nickel dioxide [Pnnm, #58] | r2SCAN+U | net moment 0.00 μB per atom
TiIn$_{2}$OBr$_{4}$ [P4mm, #99] | r2SCAN+rVV10 | net moment 0.00 μB per atom
ZnRh2SnO6 [Cm] | r2SCAN+rVV10 | net moment 0.00 μB per atom
HfNiSe$_{4}$ [P-1, #2] | r2SCAN+rVV10 | net moment 0.00 μB per atom
HfAg$_{2}$O$_{3}$ [R-3c, #167] | r²SCAN | net moment 0.00 μB per atom
VRuO$_{4}$ [I4$_{1}$md, #109] | r2SCAN+U | net moment 0.17 μB per atom
Ni$_{3}$Mn$_{2}$Si$_{3}$ [Pnma, #62] | r²SCAN (remark: the magnetic order is undecided) | net moment 0.00 μB per atom
VGaO$_{3}$ [Pna2$_{1}$, #33] | r2SCAN+U | net moment 0.00 μB per atom
BeLiSb [F-43m, #216] | r²SCAN | net moment 0.00 μB per atom
GeV$_{2}$O$_{7}$ [Pnma, #62] | r2SCAN+rVV10 | net moment 0.00 μB per atom
Pt$_{4}$Si [Pmma, #51] | r²SCAN (remark: the magnetic order is undecided) | net moment 0.04 μB per atom
Cs3MnI6 [P21/c] | r2SCAN+U+rVV10 (remark: the magnetic order is undecided) | net moment 0.40 μB per atom
Pt2TiGe [Cmcm] | r²SCAN | net moment 0.00 μB per atom
Mg$_{2}$SrGe [Cmcm, #63] | r²SCAN | net moment 0.00 μB per atom
Ba2LaTi3H3O6 [P4/mmm] | r²SCAN | net moment 0.00 μB per atom
Cr6Ga3CN2 [P63/mcm] | r²SCAN | net moment 0.00 μB per atom
Ni$_{6}$Co$_{2}$YLaB$_{2}$ [P6/mmm, #191] | r²SCAN | net moment 0.00 μB per atom
Ga$_{2}$BiO$_{5}$ [Pmc2$_{1}$, #26] | r2SCAN+rVV10 | net moment 0.00 μB per atom
Mn3AlAs3 [Cm] | r²SCAN (remark: the magnetic order is undecided) | net moment 0.71 μB per atom
Ta$_{9}$Os$_{7}$Cu$_{2}$Li$_{14}$O$_{48}$ [R3, #146] | r2SCAN+U | net moment 0.00 μB per atom
LuBaRbTeO$_{6}$ [F-43m, #216] | r²SCAN | net moment 0.00 μB per atom
cubic double perovskite MoYBa$_{2}$O$_{6}$ | r²SCAN | net moment 0.10 μB per atom
Ba6Ca3SiSb2N2 [P-3m1] | r2SCAN+rVV10 (remark: the magnetic order is undecided) | net moment 0.07 μB per atom
Co$_{2}$LiO$_{4}$ [Fd-3m, #227] | r²SCAN | net moment 0.14 μB per atom